First-principles data

optB86b-vdW predicts that cubic NO3Y4 [Pm-3m] has a formation energy of -2.86 eV per atom.
PET-OMat-S (machine-learned potential) predicts that trigonal ordered Cs0.5Na0.5CdP [P-3m1] has a formation energy of -0.31 eV per atom.
PET-OMat-S+D3(BJ) (machine-learned potential) gives orthorhombic BeTe2Zn [Pmn21] a formation energy of -0.34 eV per atom.
vdW-DF-cx gives CsBrCl2 [R-3m] a formation energy of -1.54 eV per atom.